- Al2SrB2Se7 [R32]: DFT-r2SCAN formation energy -0.75 eV/atom
- MoWNbS6, two-dimensional structure: DFT-PBE work function Φ 5.82 eV
- YInAl2N4 [R3m]: PET-OMAD-S+D3(BJ) (machine-learned potential) single-crystal elastic constant C44 113.9 GPa, ν_H 0.234, longitudinal wave velocity of the polycrystalline aggregate 7.788 km/s, transverse wave speed c_T in a polycrystalline solid 4.591 km/s, elastic Debye temperature θ_D 689.7 K
- cubic AlLaO3 [Pm-3m], biaxially strained by +0.8% in the (001) plane: DFT-PBE (remark: without LO-TO splitting) top zone-centre optical mode 671 cm⁻¹
- Nb3Ta3As2P4 [Cm], biaxially strained by -3% in the (001) plane: DFT-PBE V/N 15.9 A^3/atom
- rutile (TiO2), biaxially strained by +0.75% in the (001) plane: DFT-r2SCAN (remark: doubtful) electron effective mass m* 0.87 m0 [expt.: unstrained TiO2 (anatase, I41/amd): electron mass 1 m_e (single crystal)]
- PdSrO2 [P4/mmm]: MACE-MPA-0 (machine-learned potential) formation energy -1.72 eV/atom
- NaCl-type LaAs, biaxially strained by +1.5% in the (001) plane: vdW-DF-cx (remark: doubtful) N(E) within ~0.2 eV of E_F 0.105 states/eV per atom